Computed values

Within WC, Sc3BiSbTe (C2) (remark: doubtful: it includes the strain energy of another functional's geometry) is found to have an energy of mixing from Sc3Sb2Te and Sc3Bi2Te in the C2/c structure of 0.185 meV/atom.

Within SOGGA, Sc6BiSb3Te2 (C2) (remark: doubtful: it includes the strain energy of another functional's geometry) is found to have an energy of mixing from Sc3Sb2Te and Sc3Bi2Te in the C2/c structure of -0.070 meV/atom.